First-principles data

Q: What does r2SCAN give for Nb2O3BrCl3 (space group Pna2_1) (ISPIN = 1)?
A: The E_f is -2.1 eV atom⁻¹.

Q: What does r²SCAN+rVV10 give for Zr6P2O (space group C2/m)?
A: The E_f is -1.5 eV atom⁻¹.

Q: What does PBEsol give for BaCN2 (space group R-3m)?
A: The E_f is -0.7 eV atom⁻¹.
When BaCN2 (phase not stated) is measured, the formation enthalpy is -0.6916 eV/atom.

Q: What does r²SCAN+rVV10 give for Cs2Pd2WS4 (space group C222)?
A: The E_f is -0.9 eV atom⁻¹.

Task: estimate the PBEsol result for Zr2B (space group P-3m1).
Answer: E_f -0.5 eV atom⁻¹

Q: What does r2SCAN give for LiBiTe2 (space group Fdd2)?
A: The E_f is -0.6 eV atom⁻¹.

Task: estimate the PBE result for Heusler Rh2ZrSn (space group Fm-3m).
Answer: E_f -0.7 eV atom⁻¹

Q: What does LDA give for Ba5Ga (space group P4/mmm)?
A: The E_f is -0.1 eV atom⁻¹.

Q: What does optB86b-vdW give for In3NbS2 (space group P-3m1)?
A: The E_f is -0.6 eV atom⁻¹.

Task: estimate the r2SCAN result for BaCa2Au4Bi (space group Pmmm).
Answer: E_f -0.8 eV atom⁻¹

Q: What does r²SCAN+rVV10 give for ZnBeBr7Cl (space group C2/c)?
A: The E_f is -0.7 eV atom⁻¹.

Task: estimate the r2SCAN result for Na2TaSbO6 (space group P2_1/c).
Answer: E_f -2.3 eV atom⁻¹